| Formula | Space group | Functional | Result |
|---|---|---|---|
| trigonal K$_{2}$Ga$_{2}$O$_{7}$B$_{2}$ | P321 | r2SCAN meta-GGA | conduction-band effective mass parallel to the ab plane 0.54 m0; electron effective mass along the c axis 0.49 m0 |
| C14H13N3O6 | P21 | r²SCAN+rVV10 | electron effective mass along b 10 m0; electron effective mass along [100] 24 m0 |